Calculated properties

When MnCoPt₆Ni [Fmm2] is calculated with r²SCAN, the electronic density of states near the Fermi level (within about 0.2 eV) is 0.710 states/eV per atom, the spin polarization P close to the Fermi level is -12.19 % and the maximum site-projected spin moment is 3.918 Bohr magnetons. When CTe₂ [P4₂/mnm] is calculated with HSE06+D3, the calculated band-gap energy is 1.7 eV.